Within hybrid DFT (HSE06), CaScGaO$_{4}$ in Pnma, #62 is found to have a magnetic moment of 0.0 Bohr magnetons per atom.
ThHf2O6 in C2/m was studied in DFT (r2SCAN), where its average volume per atom equals 15 A^3/atom.
Within DFT (r2SCAN), Mg$_{5}$Zn$_{4}$O$_{9}$ in C2/m, #12 is found to have an E$_{b}$ (hydrogenic donor) of 24.9 meV, an effective Bohr radius of a hydrogenic donor of 19.3 angstrom and an ε$_{static}$ (point-charge screening) of 14.8.
Within DFT (PBEsol), TeO2 in I41/a is found to have a magnetic moment of 0.0 Bohr magnetons per atom.
Cs2Mg2Mo3O12 in P213 was studied in NEVPT2, where its d–d excitation energy to the ³T_2(F) state of nickel(II) equals 0.96 eV, its position of the ³A_2(³F) → ³T_1(³F) band of Ni²⁺ equals 1.63 eV and its Ni(II) ³T1(P) d–d band energy equals 3.27 eV.
1T'-MoTe$_{2}$ was studied in r2SCAN+D4, where its sliding energy barrier equals 3.03 meV Å⁻² and its interlayer sliding barrier (at the harder gap if there are two) equals 3.03 meV Å⁻².
V$_{5}$S$_{9}$ in Cm, #8 was studied in DFT (r2SCAN), where its weighted surface energy of the Wulff shape equals 0.31 J m-2 and its flatness of the equilibrium crystal habit equals 1.09.
Within r2SCAN+rVV10, the (100) surface of BaSb$_{2}$Te$_{4}$ in Pnma, #62 is found to have an ionization energy of 4.4 eV.
Within r2SCAN+rVV10, Ca8O7(O2) in Immm is found to have an average volume per atom of 14 A^3/atom.
Within DFT (r2SCAN), WRe$_{3}$Fe$_{4}$P$_{4}$ in Pmc2$_{1}$, #26 is found to have a bulk modulus of 313 GPa.
Experiment gives WTe2 (1T', 6-layer polytype) a band gap of 0.06 eV (quantum spin Hall monolayer on bilayer graphene/6H-SiC, scanning tunneling spectroscopy). WTe$_{2}$ in Pnma, #62 was studied in hybrid DFT (HSE06), where its calculated bandgap equals 0.0 eV.
Within r2SCAN+rVV10, Cs$_{2}$Pb$_{2}$Se$_{3}$ in P2$_{1}$3, #198 is found to have a ΔH$_{f}$ of -1.0 eV/atom.
NaAgGeS$_{3}$ in Cc, #9 was studied in r2SCAN+rVV10, where its magnetic moment equals 0.0 Bohr magnetons per atom.
Hf2TaO5N in P21/c was studied in hybrid DFT (HSE06), where its calculated bandgap equals 4.5 eV.
Within DFT (r2SCAN), ScSiTe in P4/nmm, #129 (NM calculation) is found to have a ρ of 5.16 g/cm^3, a cohesion energy of 4.43 eV/atom and a density of states at the Fermi level of 0.465 per eV per atom.
Within DFT (r2SCAN), the (0001) surface of CaBi6S9 in P-31m (remark: on (0001), next to Bi) is found to have a r2SCAN E$_{act}$ for surface dissociation of CO$_{2}$ (gas-phase initial state) of 1.12 eV, a r2SCAN CO$_{2}$* dissociation barrier of 1.35 eV and an energy of the CO$_{2}$ dissociation transition state with the r2SCAN functional of 1.12 eV.
Within the study of adsorption in the RPA (on RPBE's orbitals and structures), the (0001) surface of WRu$_{3}$ in P$\bar{6}$m2, #187 is found to have a RPA energy of atop CO relative to its most stable non-atop site of -0.15 eV.
Within DFT (r2SCAN), LaTiSbO$_{6}$ in P2/m, #10 is found to have a G-modulus of 57 GPa and a Young's modulus of 152 GPa.
Within DFT (r2SCAN), Hf$_{3}$Pd$_{2}$CuInSn$_{2}$ in P3m1, #156 is found to have a bulk modulus of 127 GPa.
Y2Sc3Si4 in Pnma was studied in DFT (LDA), where its ρ equals 4.07 g/cm^3, its energy relative to the most stable decomposition products equals -32 meV per atom and its density of states at the Fermi level equals 0.94 per eV per atom.
IrPtGe2 in Pmn21 was studied in DFT (r2SCAN), where its G-modulus equals 83 GPa and its Young's modulus equals 217 GPa.
VFeCuB$_{6}$ in P6$_{3}$/mmc, #194 was studied in DFT (r2SCAN), where its largest site-resolved magnetic moment equals 2.83 μB, its saturation magnetic polarisation J$_{s}$ equals 0.48 T, its magnitude of the spin polarisation of the Fermi-level density of states equals 24 % and its energy of the lowest non-ferromagnetic order relative to the ferromagnetic state equals 7.6 meV per magnetic atom.
Hf$_{8}$Hg$_{3}$B$_{4}$Bi$_{5}$ in P$\bar{6}$m2, #187 was studied in r2SCAN+rVV10 (remark: with spin-orbit coupling), where its energy relative to the most stable decomposition products equals 34 meV per atom.
Within DFT (r2SCAN), LuScZrWRu$_{4}$ in R3m, #160 is found to have a magnetic moment of 0.0 Bohr magnetons per atom.
Ac$_{4}$PoTe$_{5}$ in Pmc2$_{1}$, #26 was studied in hybrid DFT (HSE06), where its calculated E$_{g}$ (direct) equals 0.91 eV and its calculated electronic band gap E$_{g}$ with SOC included equals 0.58 eV.
Within DFT (r2SCAN), ScZr2HgB5 in P-3m1 is found to have a weighted surface energy of the Wulff shape of 1.40 J m-2, a dominant facet family's share of the equilibrium crystal shape (ECS) area of 61 %, a flatness of the equilibrium crystal habit of 3.56, an elongation of the equilibrium morphology of 1 and a formation energy E$_{f}$ of 5 nm NPs of -0.722 eV/atom.
Within DFT (r2SCAN), Mn3Pd6Pb in P4/mmm is found to have a magnetic moment of 0.0 Bohr magnetons per atom.
ZrMo$_{3}$N$_{6}$ in Pmn2$_{1}$, #31 was studied in DFT (r2SCAN), where its ΔH$_{f}$ equals -0.9 eV/atom.
Within DFT (r2SCAN), Sr$_{7}$La$_{5}$Os$_{4}$O$_{24}$ in P1, #1 is found to have a magnetic moment of 0.0 Bohr magnetons per atom.
Cu$_{3}$MoAsSe$_{3}$ in R3m, #160 was studied in DFT (r2SCAN), where its ρ equals 5.70 g/cm^3, its energy relative to the most stable decomposition products equals 10 meV per atom and its cohesion energy equals 3.80 eV/atom.
Gd$_{12}$YCu$_{3}$O$_{24}$ in P$\bar{1}$, #2 was studied in hybrid DFT (HSE06), where its average volume per atom equals 14 A^3/atom.
ScCu$_{4}$Cd in F$\bar{4}$3m, #216 was studied in DFT (r2SCAN), where its mean formation energy of a set of vacancies equals 1.34 eV.